Computed values

We ran PBEsol on NiZnSb (F-43m) and found that its cell length a is 5.856 Å, its density is 8.131 g/cm³, its average nearest-neighbor distance ⟨d_NN⟩ is 2.536 Å and its average bond length from Ni to its 8 closest atoms is 2.536 Å.